(001)-oriented AlRhSi surface [No. 11] / r2SCAN / surface energy per unit area 1.34 J m⁻²
(10-11)-oriented B4BiO12Sc3 surface [No. 155] / r2SCAN / surface energy per unit area 0.85 J m⁻²
dihafnium nitride (Hf2N) [No. 164], (0001)-oriented surface / r2SCAN / surface energy per unit area 2.42 J m⁻²
Ra8In8O19 [Cm], (110) surface / r2SCAN / surface energy per unit area 0.92 J m⁻²
Hf2Ga [I4/mcm], (332) surface / r2SCAN / surface energy per unit area 2.04 J m⁻²
Sc5O2 [C2/c], (100) surface / r2SCAN / surface energy per unit area 1.36 J m⁻²
(01-15)-oriented CoLa2NiO6 surface [No. 148] / r2SCAN (remark: may be polar) / surface energy per unit area 1.43 J m⁻²
Al2(CN2)3 [R-3c], (11-20) surface / r2SCAN+rVV10 / surface energy per unit area 0.81 J m⁻²